DFT results

PET-OMat-S (machine-learned potential) run on Ni2Zn2Ge (space group P-3m1) finished: single-crystal elastic constant C44 = 50.25 GPa, Poisson's ratio from the Hill-averaged bulk and shear moduli = 0.308, longitudinal sound velocity v_l (polycrystalline) = 5.025 km s⁻¹, v_t (polycrystal) = 2.647 km s⁻¹, Debye temperature from elastic constants = 366.1 K
PET-OMAD-S (machine-learned potential) run on Be2SnGeP4 (space group I-4) finished: single-crystal elastic constant C44 = 62.67 GPa, Poisson's ratio from the Hill-averaged bulk and shear moduli = 0.240, longitudinal sound velocity v_l (polycrystalline) = 6.238 km s⁻¹, v_t (polycrystal) = 3.647 km s⁻¹, Debye temperature from elastic constants = 456.1 K
BEEF-vdW run on VMo (space group Pm-3m) finished: single-crystal elastic constant C44 = 51.85 GPa, isotropically averaged Drude plasma energy = 7.685 eV, product of resistivity and electron mean free path, averaged over directions = 6.171 10⁻¹⁶ Ω m², Poisson's ratio from the Hill-averaged bulk and shear moduli = 0.355, longitudinal sound velocity v_l (polycrystalline) = 6.145 km s⁻¹, v_t (polycrystal) = 2.914 km s⁻¹
PET-OMAD-S (machine-learned potential) run on Pt3Pd2Cu (space group P-3m1) finished: single-crystal elastic constant C44 = 40.31 GPa, Poisson's ratio from the Hill-averaged bulk and shear moduli = 0.378, longitudinal sound velocity v_l (polycrystalline) = 4.294 km s⁻¹, v_t (polycrystal) = 1.900 km s⁻¹, Debye temperature from elastic constants = 263.2 K
MACE-MPA-0 (machine-learned potential) run on Sc2HfMn (space group P4/mmm) finished: single-crystal elastic constant C44 = 41.73 GPa, Poisson's ratio from the Hill-averaged bulk and shear moduli = 0.257, longitudinal sound velocity v_l (polycrystalline) = 3.626 km s⁻¹, v_t (polycrystal) = 2.074 km s⁻¹, Debye temperature from elastic constants = 251.6 K
PET-OMat-S (machine-learned potential) run on Pt2AgGa2 (space group P-3m1) finished: single-crystal elastic constant C44 = 16.35 GPa, Poisson's ratio from the Hill-averaged bulk and shear moduli = 0.426, longitudinal sound velocity v_l (polycrystalline) = 3.547 km s⁻¹, v_t (polycrystal) = 1.274 km s⁻¹, Debye temperature from elastic constants = 165.1 K
DFT (PBEsol) run on LaPtSb (space group P6_3/mmc) finished: single-crystal elastic constant C44 = 37.27 GPa, Poisson's ratio from the Hill-averaged bulk and shear moduli = 0.344, longitudinal sound velocity v_l (polycrystalline) = 3.740 km s⁻¹, v_t (polycrystal) = 1.826 km s⁻¹, Debye temperature from elastic constants = 209.9 K
PET-OMAD-S (machine-learned potential) run on NbMoCuAl3 (space group R3m) finished: single-crystal elastic constant C44 = 90.99 GPa, Poisson's ratio from the Hill-averaged bulk and shear moduli = 0.240, longitudinal sound velocity v_l (polycrystalline) = 6.695 km s⁻¹, v_t (polycrystal) = 3.913 km s⁻¹, Debye temperature from elastic constants = 531.8 K
optB88-vdW run on GeBi2S2Te2 (space group R3m) finished: single-crystal elastic constant C44 = 23.16 GPa, Poisson's ratio from the Hill-averaged bulk and shear moduli = 0.245
PET-MAD-S 1.6 (machine-learned potential) run on YGaAl2N4 (space group P-42m) finished: single-crystal elastic constant C44 = 92.73 GPa, Poisson's ratio from the Hill-averaged bulk and shear moduli = 0.318, longitudinal sound velocity v_l (polycrystalline) = 7.705 km s⁻¹, v_t (polycrystal) = 3.978 km s⁻¹, Debye temperature from elastic constants = 572.6 K
Stillinger-Weber (force field) run on Cd2HgS2Te (space group P3m1) finished: single-crystal elastic constant C44 = 24.01 GPa, Poisson's ratio from the Hill-averaged bulk and shear moduli = 0.298, longitudinal sound velocity v_l (polycrystalline) = 3.769 km s⁻¹, v_t (polycrystal) = 2.021 km s⁻¹, Debye temperature from elastic constants = 222.4 K
MACE-MPA-0 (machine-learned potential) run on W4GaGe (space group P4/mmm) finished: single-crystal elastic constant C44 = 91.35 GPa, Poisson's ratio from the Hill-averaged bulk and shear moduli = 0.340, longitudinal sound velocity v_l (polycrystalline) = 4.946 km s⁻¹, v_t (polycrystal) = 2.434 km s⁻¹, Debye temperature from elastic constants = 326.9 K
MACE-MPA-0 (machine-learned potential) run on Hf4AgC2S (space group P-6m2) finished: single-crystal elastic constant C44 = 68.67 GPa, Poisson's ratio from the Hill-averaged bulk and shear moduli = 0.277, longitudinal sound velocity v_l (polycrystalline) = 4.651 km s⁻¹, v_t (polycrystal) = 2.584 km s⁻¹, Debye temperature from elastic constants = 340.2 K
MACE-MPA-0 (machine-learned potential) run on Cd7Se6Te (space group R3m) finished: single-crystal elastic constant C44 = 11.18 GPa, Poisson's ratio from the Hill-averaged bulk and shear moduli = 0.349, longitudinal sound velocity v_l (polycrystalline) = 3.240 km s⁻¹, v_t (polycrystal) = 1.560 km s⁻¹, Debye temperature from elastic constants = 165.9 K
DFT (PBEsol) run on Ba2CrTaSO5 (space group I4mm) (remark: not the ground state) finished: single-crystal elastic constant C44 = 58.37 GPa, maximum site-projected spin moment = 2.473 μB, Poisson's ratio from the Hill-averaged bulk and shear moduli = 0.252, longitudinal sound velocity v_l (polycrystalline) = 5.593 km s⁻¹, v_t (polycrystal) = 3.222 km s⁻¹, Debye temperature from elastic constants = 438.3 K
PET-MAD-S 1.6 (machine-learned potential) run on LaAuGa2Al4 (space group P4/mmm) finished: single-crystal elastic constant C44 = 52.88 GPa, Poisson's ratio from the Hill-averaged bulk and shear moduli = 0.284, longitudinal sound velocity v_l (polycrystalline) = 4.976 km s⁻¹, v_t (polycrystal) = 2.732 km s⁻¹, Debye temperature from elastic constants = 337.9 K
MACE-MPA-0+D3(BJ) (machine-learned potential) run on BaIrAsO6 (space group P312) finished: single-crystal elastic constant C44 = 35.95 GPa, Poisson's ratio from the Hill-averaged bulk and shear moduli = 0.338, longitudinal sound velocity v_l (polycrystalline) = 4.766 km s⁻¹, v_t (polycrystal) = 2.356 km s⁻¹, Debye temperature from elastic constants = 321.2 K
SevenNet-l3i5 (machine-learned potential) run on In3Al2Sb2As3 (space group R3m) finished: single-crystal elastic constant C44 = 17.28 GPa, Poisson's ratio from the Hill-averaged bulk and shear moduli = 0.324, empirical Vickers hardness estimate = 2.960 GPa, longitudinal sound velocity v_l (polycrystalline) = 3.947 km s⁻¹, v_t (polycrystal) = 2.015 km s⁻¹, Debye temperature from elastic constants = 216.8 K
MACE-MPA-0+D3(BJ) (machine-learned potential) run on BaLa2TiO6 (space group R3) finished: single-crystal elastic constant C44 = 29.68 GPa, Poisson's ratio from the Hill-averaged bulk and shear moduli = 0.345, longitudinal sound velocity v_l (polycrystalline) = 5.077 km s⁻¹, v_t (polycrystal) = 2.469 km s⁻¹, Debye temperature from elastic constants = 326.6 K
PET-OMat-S (machine-learned potential) run on SrScZn2Ga2 (space group P-3m1) finished: single-crystal elastic constant C44 = 26.49 GPa, Poisson's ratio from the Hill-averaged bulk and shear moduli = 0.206, longitudinal sound velocity v_l (polycrystalline) = 4.415 km s⁻¹, v_t (polycrystal) = 2.687 km s⁻¹, Debye temperature from elastic constants = 318.2 K
DFT (PBEsol) run on Ca3Ir2Au (space group P4/mmm) finished: single-crystal elastic constant C44 = 46.34 GPa, Poisson's ratio from the Hill-averaged bulk and shear moduli = 0.311, longitudinal sound velocity v_l (polycrystalline) = 3.599 km s⁻¹, v_t (polycrystal) = 1.883 km s⁻¹, Debye temperature from elastic constants = 231.1 K
PET-OMat-S (machine-learned potential) run on MgYAu2Zn2 (space group P-3m1) finished: single-crystal elastic constant C44 = 26.65 GPa, Poisson's ratio from the Hill-averaged bulk and shear moduli = 0.325, longitudinal sound velocity v_l (polycrystalline) = 3.609 km s⁻¹, v_t (polycrystal) = 1.839 km s⁻¹, Debye temperature from elastic constants = 228.6 K
SevenNet-0 (machine-learned potential) run on Cd3Mg3S5Te (space group P3m1) finished: single-crystal elastic constant C44 = 12.67 GPa, Poisson's ratio from the Hill-averaged bulk and shear moduli = 0.362, longitudinal sound velocity v_l (polycrystalline) = 4.261 km s⁻¹, v_t (polycrystal) = 1.984 km s⁻¹, Debye temperature from elastic constants = 224.2 K
PET-OMAD-S (machine-learned potential) run on CaAu2In (space group P4/mmm) finished: single-crystal elastic constant C44 = 26.02 GPa, Poisson's ratio from the Hill-averaged bulk and shear moduli = 0.361, longitudinal sound velocity v_l (polycrystalline) = 3.006 km s⁻¹, v_t (polycrystal) = 1.401 km s⁻¹, Debye temperature from elastic constants = 170.7 K